Computed values

r²SCAN+rVV10 run on Si(001)-2×1 with adsorbed H on all spectator sites, band of the antisymmetric C-H stretch of CH3 bonded to Si (2 modes per cell) at the reacting site after the step SiH3CH3(g) → SiH2CH3* + H* (at the two atoms of one dimer (bare Ge and bare Ge)), 2.4 nm² cell (remark: not checked against measurements; this method's intensities are noisy on Si and Ge, and weak ones by twofold or more; the product may have lower forms) finished: infrared intensity (per cell, field normal to the surface) = 1.4 km/mol
PBEsol run on α-cristobalite SiO2(101) slab bearing 4.9 single silanols (≡Si-OH) per square nanometer of surface, band of the rock of CH3 bonded to N (mixed with the bend of OH bonded to Si; umbrella of CH3 bonded to Si; the highest in wavenumber of 4 such; one mode per cell) at the reacting site after the step O-H* + SiMe2(NMe2)2 → O-SiMe2(NMe2)* + HNMe2, 1.6 nm² cell (remark: not checked against measurements; the product may have lower forms) finished: infrared intensity (per cell, field normal to the surface) = 0.0 km/mol